DFT results

## fluorinated monoclinic HfO2(-111), with 18.3 F per nm², one impact of a neutral 5 eV Cl atom, incident along the normal, aimed at a point 0.1 Å from the highest Hf atom, on a line that passes 0.54 Å from F 1.8 Å above the top and 0.10 Å from Hf at the top, slab at 0 K
r2SCAN molecular dynamics results
remark: one trajectory, not a mean
max. Cl depth relative to the highest host atom (positive below, negative above): -2.04 Å
projectile–F distance of closest approach: 1.75 Å
projectile–Hf distance of closest approach: 2.52 Å
projectile–O distance of closest approach: 2.33 Å